Computed values

- solid Hf2(C6H15NSi)2(NMe2)4 (C6H15NSi has SMILES CC(C)(C)[Si](C)(C)[N-2]), molecular crystal, space group P21/c, 2 formula units per primitive cell: rev-vdW-DF2 average Hf-N bond distance 2.049 Å, mean bridged Hf-Hf distance 3.049 Å, shortest intermolecular d(H···H) 2.21 Å, intermolecular d_min(C···H) 2.87 Å, shortest intermolecular d(C···C) 3.63 Å
- solid Hf(C7H13N2)2(NMe2)2 (C7H13N2 has SMILES CN=C(C)C=C(C)[N-]C), molecular crystal, SG P21/c, 4 f.u./primitive cell, hypothetical packing modeled on the Zr analog: rev-vdW-DF2 average Hf-N bond distance 2.200 Å, shortest intermolecular d(H···H) 2.09 Å, intermolecular d_min(C···H) 2.79 Å, shortest intermolecular d(C···C) 3.49 Å